Task: estimate the DFT (PBE) result for TiIrAl in I4mm, No. 107.
Answer: formation enthalpy -0.73 eV per atom

Task: estimate the DFT (PBE) result for BaCu2S2 in I4/mmm.
Answer: formation enthalpy -1.00 eV per atom

As measured, TiAl3 (γ, I4/mmm) has a formation enthalpy of -142.3 kJ/mol.
Task: estimate the DFT (PBE) result for TiAl3 in P4/mmm, No. 123.
Answer: formation enthalpy -0.17 eV per atom

Task: estimate the PET-OMAD-S (machine-learned potential) result for LaRh2Si2 in I4/mmm, No. 139.
Answer: formation enthalpy -1.11 eV per atom